1. the aqueous cleavage of the Si-O bond of Si(CH3)(OH)2-OSiH3 (a cluster model of a low-k organosilicate) by HF, 1 further explicit water, etchant at 1 mol/L, associative path: ωB97M-V/SMD//B3LYP-D4 (remark: this method missed its lab check) ΔG‡ at 25 °C (maximum rise in G from the reactants or any prior minimum) 86.2 kJ mol⁻¹, log10 of the Eyring rate constant per bond (s⁻¹) at 25 °C and 1 M etchant -2.3, log_10 of the per-bond second-order Eyring rate constant (M⁻¹ s⁻¹) at 25 °C in the dilute limit -2.3
2. the aqueous cleavage of the Ti-O bond of Ti(OH)3-OTi(OH)3 (a cluster model of TiO2) by acid hydrolysis with H3O⁺, 1 further explicit water, etchant at 1 mol/L, hydrolysis: PBE0-D3(BJ)/SMD//B3LYP-D4 (remark: this method missed its lab check; the metal has fewer neighbors than in many solids, so may react far more easily than its film; the metal may hold too few waters; with so few waters the barrier may be far off; ωB97M-V's barriers on metals are below measured ones; forms with a further bridge, which can be much lower, were left out) ΔG‡ at 25 °C (maximum rise in G from the reactants or any prior minimum) 51.0 kJ mol⁻¹, log10 of the Eyring rate constant per bond (s⁻¹) at 25 °C and 1 M etchant 3.9
3. Ge–Ge bond breaking in GeH(OH)2–GeH3 by F⁻ accompanied by NH4⁺ in aqueous medium, a molecular model of germanium, 3 more waters included explicitly, 1 mol dm⁻³ etchant with its components already associated, proceeds associatively, not by the lowest path found: LC-ωPBE-D3(BJ)/SMD//B3LYP-D4 (remark: this method missed its lab check; ωB97M-V's barriers for Ge and SiGe are far above those from measured etch rates) ΔG‡ at 25 °C (maximum rise in G from the reactants or any prior minimum) 139.2 kJ mol⁻¹
4. Si(OSiH3)3-H + H2SO5 reaction in water oxidizing the Si-H bond (cluster model of silicon's native oxide), multi-step oxidation pathway, 3 extra explicit waters, 1 mol L⁻¹ pre-associated etchant: ωB97M-V/C-PCM//B3LYP-D4 (remark: this method missed its lab check) ΔG‡ at 25 °C (maximum rise in G from the reactants or any prior minimum) 135.1 kJ mol⁻¹, common logarithm of the transition-state theory (TST) rate per bond per second with 1 molar pre-associated etchant at 25 °C -10.9
5. the aqueous cleavage of the Si-O bond of SiF-O at a bridgehead of the cage Si(OSiH2O)3SiH (a cluster model of SiO2) by HF2⁻, 3 further explicit waters, etchant at 1 mol/L, an alternative to the lowest path found, associative path: LC-ωPBE-D3(BJ)/SMD//B3LYP-D4 (remark: this method missed its lab check) ΔG‡ at 25 °C (maximum rise in G from the reactants or any prior minimum) 51.7 kJ mol⁻¹
6. rupture of the Si–N linkage of Si(NHSiH3)2(OH)–NHSiH3 (a molecular model of silicon nitride) by H3PO4 and H3O⁺ acting together in water, +3 explicit H2O, [etchant] = 1 mol/L, preassociated, alternative path 2 (not the lowest), associative: ωB97M-V/C-PCM//B3LYP-D4 (remark: this method missed its lab check; ωB97M-V's Si-N barriers are far below those from measured etch rates) ΔG‡ at 25 °C (maximum rise in G from the reactants or any prior minimum) 53.5 kJ mol⁻¹
7. H3O⁺-assisted cleavage of the Si–Ge bond by HF in water for the SiH2(GeH3)-GeH3 cluster model of SiGe, 3 more waters included explicitly, 1 mol dm⁻³ etchant with its components already associated, proceeds associatively, not by the lowest path found: ωB97M-V/SMD//B3LYP-D4 (remark: this method missed its lab check; rough, as a constrained structure stands in for a saddle; ωB97M-V's barriers for Ge and SiGe are far above those from measured etch rates) ΔG‡ at 25 °C (maximum rise in G from the reactants or any prior minimum) 128.7 kJ mol⁻¹
8. the aqueous cleavage of the Si-Si bond of SiF3-SiH3 (a cluster model of silicon) by NH2O⁻, 3 further explicit waters, etchant at 1 mol/L, associative path: r²SCAN-D4/SMD//B3LYP-D4 (remark: this method missed its lab check) ΔG‡ at 25 °C (maximum rise in G from the reactants or any prior minimum) 40.3 kJ mol⁻¹, log10 of the Eyring rate constant per bond (s⁻¹) at 25 °C and 1 M etchant 5.7